- low-density a-InGaZnO4 (ρ = 5.24 g/cm³), H atom (neighbours Zn at 1.64 Å (which has 2 O), Zn at 1.71 Å (3 O); nearest O at 2.79 and 3.03 Å) at an O vacancy holding one H (charge 0; as H on metal; the missing O was bonded to 2 Ga and 1 Zn; nearest metals Zn at 1.6 Å, Ga at 1.9 Å, Ga at 2.7 Å, Zn at 2.8 Å and Zn at 3.6 Å): LAK on r2SCAN geometries (remark: not checked against measurements; a learned potential made the glass; this form is never the stable one in HSE06) isotropic hyperfine coupling a_iso(¹H) 80.6 MHz, principal value of A(¹H) with the smallest magnitude 77.0 MHz, principal ¹H hyperfine coupling constant of intermediate magnitude 78.4 MHz, principal hyperfine parameter Aii of ¹H (largest in magnitude) 86.5 MHz